Calculated properties

Mg replacing Pt in 1T-PtSe2 (doped with 16.7% magnesium) was studied in GFN1-xTB (tight binding), where its DOS within ~0.4 eV of E_F equals 0.497 states/eV per atom.

Within vdW-DF3-opt1, Ti4CoBi2 [I4/mcm, #140] is found to have a DOS within ~0.4 eV of E_F of 0.971 states/eV per atom.

SrAu4CuGa2 [R-3m, #166] was studied in r²SCAN, where its DOS within ~0.4 eV of E_F equals 0.330 states/eV per atom.

Within HSE06, neutral antisite Pd on the In sublattice (14-fold site) in CaPd6In6 [C2/m, #12] (supercell size: 26 atoms) is found to have a DOS within ~0.4 eV of E_F of 0.378 states/eV per atom.

Within BEEF-vdW, As replacing Te in Pd2MnTe4 [I4_1/amd, #141] (1 out of 16) is found to have a DOS within ~0.4 eV of E_F of 0.645 states/eV per atom, a spin polarization around the Fermi energy of -12.79 %, a cell spin magnetic moment of 10.26 Bohr magnetons and a maximum atom-resolved spin moment of 3.158 Bohr magnetons.

Within vdW-DF2, NbW4Mo5 [P4/mmm, #123] is found to have a DOS within ~0.4 eV of E_F of 0.543 states/eV per atom.

A neutral Hf vacancy defect in HfGaAl2 [I4/mmm, #139] (supercell size: 36 atoms) was studied in r²SCAN, where its DOS within ~0.4 eV of E_F equals 0.323 states/eV per atom.

NiAuSn4 [P4/mmm, #123] was studied in BEEF-vdW, where its DOS within ~0.4 eV of E_F equals 0.460 states/eV per atom.